Compound, Symmetry, System, Functional, Remark, Theoretical E_gap [eV], lab value
Rb2AgInCl6, Fm-3m, on the lattice of Rb2AgGaCl6, DD-r²SCANH, -, 3.7, -
ferroelectric lithium tantalate, "R3c, #161", (101̄0) in-plane biaxial strain of -0.8%, GW (G0W0 from PBEsol), -, 5.6, unstrained LiTaO3 (R3c): band gap 4.8 eV
NbSi4GeC4, Cm, -, DFT (LDA), -, 0.0, -
monoclinic LaYMo₂N₆, "Pm, #6", -, AM05, -, 1.2, -
tetragonal MgZnSe₂, "P4̄m2, #115", -, DFT (LDA), -, 1.9, -
delafossite CuAlO2, R-3m, +1% biaxial strain in the (10-10) plane, r²SCAN-L, -, 1.9, -
trigonal Zr₃S₂Se₄, "P3̄m1, #164", (0001) in-plane biaxial strain of -1%, DFT (LDA), doubtful: the gap is so narrow that the bands may be crossed or inverted, 0.0, -
monoclinic Sr₄ZnCdBi₄, "Cm, #8", (001) in-plane biaxial strain of +1.2%, DFT-HSE06, -, 0.4, -
cubic ZrVW₄, "F4̄3m, #216", -, DFT-PBEsol, -, 0.0, -
tetragonal bismuth oxyselenide, "I4/mmm, #139", (110) in-plane biaxial strain of -3%, B1WC, -, 1.1, -
Ga3AlN4, P-43m, +0.8% uniaxial strain along [001], vdW-DF, -, 2.6, "Al0.25Ga0.75N (alloy): optical gap 4.2 eV (film, nanostructure, 10 K, approximate absorption edge, waveguide layer in GaN quantum dot heterostructure, photoluminescence excitation)"
tetragonal Rb₅AuI₄, "I4/mmm, #139", (001) in-plane biaxial strain of +1.5%, HISS, -, 3.6, -